Calculated properties

formula; space group; case; functional; DOS within ~0.2 eV of E_F [states/eV per atom]; mean magnitude of the group velocity on the Fermi surface [10⁵ m/s]
CdPt2Sc; P4/mmm; external pressure of 20 GPa; TM; 0.247; 8.285